Calculated properties

- amorphous InGaZnO_x (In/Ga/Zn molar ratio 1/1/2), O atom (bonded to 1 In and 2 Zn; 3.04 Å from the defect) at interstitial H (charge +1; as a hydroxyl; nearest metals Ga at 2.5 Å, In at 2.6 Å, In at 2.7 Å, Ga at 2.9 Å and Zn at 3.0 Å): r2SCAN meta-GGA (remark: such values missed their lab check; a learned potential made the glass) quadrupole coupling C_Q of ¹⁷O 5.08 MHz, field-gradient asymmetry η 0.40
- OH adsorbed on GaN(10-10), with one OH on each top Ga and one H on each top N, coverage 1.01 per nm², intact: r2SCAN+rVV10 (remark: not checked against measurements; at best metastable, as a reacted form is lower in r2SCAN+rVV10) adsorption energy (negative if bound) -0.60 eV